First-principles data

r2SCAN gives a calcium-for-silicon substitution in zinc-blende GeSi in F-43m (ordered configuration, neutral defect, Ca displaced from the lattice site on relaxation) (remark: rough, as its electronic state depends on the k-points; rough, as an atom is too loosely held to be harmonic; sensitive to a small gap between the defect's levels) a stretching force constant between Ca and Ge (the 2 nearest Ge among the neighbors of Ca and of its starting site) of 4.8 eV/Å² and a stretching force constant between Ca and Ge (the 3rd to 4th nearest Ge among the neighbors of Ca and of its starting site) of 4.0 eV/Å².